Calculated properties

GaN (P63mc) with Cl on 2.78% of the N sites (1.2×10²¹ cm⁻³), periodic array of neutral dopants, at the undoped r2SCAN lattice, no spin-orbit coupling by TASK on r2SCAN geometries (remark: not checked against measurements) → scattering potential of the dopant for conduction electrons (product of cell volume and r.m.s. matrix element, wave vector change 0.61 Å⁻¹, 1.21 eV from the band edge) 110 eV Å³
In2O3 in the Ia-3 structure with 1.56% substitution of In by Mo (4.8×10²⁰ cm⁻³), periodic array of neutral dopants, site beside 6 O, at the undoped r2SCAN lattice, site symmetry -3, no spin-orbit coupling by r²SCAN (remark: not checked against measurements; another form is close in energy, and other methods may prefer it; dopant states pin the Fermi level, so the carrier count is an estimate) → scattering potential of the dopant for conduction electrons (product of cell volume and r.m.s. matrix element, wave vector change 0.54 Å⁻¹, 0.99 eV from the band edge) 50 eV Å³
heavily doped ZnSe (F-43m) with 3.12% substitution of Zn by Al ([Al] = 6.9×10²⁰ cm⁻³), periodic array of neutral dopants, at the undoped r2SCAN lattice, no spin-orbit coupling by LAK on r2SCAN geometries (remark: not checked against measurements) → scattering potential of the dopant for conduction electrons (product of cell volume and r.m.s. matrix element, wave vector change 0.55 Å⁻¹, 1.38 eV from the band edge) 39 eV Å³
P63mc phase of GaN incorporating 1.2×10²¹ As atoms per cm³ in place of 2.78% of its N atoms, periodic array of neutral dopants, at the undoped r2SCAN lattice, no spin-orbit coupling by HSE06 on r2SCAN geometries (remark: not checked against measurements) → scattering potential of the dopant for conduction electrons (product of cell volume and r.m.s. matrix element, wave vector change 0.61 Å⁻¹, 1.21 eV from the band edge) 35 eV Å³
Sn-doped InN (P63mc, 2.78% of In sites substituted, 8.9×10²⁰ cm⁻³), periodic array of neutral dopants, at the undoped r2SCAN lattice, no spin-orbit coupling by LAK on r2SCAN geometries (remark: not checked against measurements) → scattering potential of the dopant for conduction electrons (product of cell volume and r.m.s. matrix element, wave vector change 0.55 Å⁻¹, 1.44 eV from the band edge) 37 eV Å³
MgZnO2 in space group Pmc2₁ doped to 1.3×10²¹ cm⁻³ with Ga on the Zn sublattice (6.25% of sites), ordered alloy, periodic array of neutral dopants, at the undoped r2SCAN lattice, no spin-orbit coupling by HSE06 on r2SCAN geometries (remark: not checked against measurements) → scattering potential of the dopant for conduction electrons (product of cell volume and r.m.s. matrix element, wave vector change 0.74 Å⁻¹, 1.26 eV from the band edge) 54 eV Å³
heavily selenium-doped AlP (F-43m, 1.5×10²¹ dopant atoms/cm³ on 6.25% of the phosphorus sites), periodic array of neutral dopants, at the undoped r2SCAN lattice, no spin-orbit coupling by LAK on r2SCAN geometries (remark: not checked against measurements) → scattering potential of the dopant for conduction electrons (product of cell volume and r.m.s. matrix element, wave vector change 1.15 Å⁻¹, 0.00 eV from the band edge) 66 eV Å³
Ta-doped β-Ga2O3 (C2/m, 4.17% of Ga sites substituted, 1.6×10²¹ cm⁻³), periodic array of neutral dopants, site beside 6 O, at the undoped r2SCAN lattice, site symmetry m, no spin-orbit coupling by r²SCAN (remark: not checked against measurements) → scattering potential of the dopant for conduction electrons (product of cell volume and r.m.s. matrix element, wave vector change 0.67 Å⁻¹, 1.21 eV from the band edge) 20 eV Å³